Computed values

Within r2SCAN+rVV10, monoclinic AgCrP2Se6 (C2) is found to have a magnetisation of 0.15 T.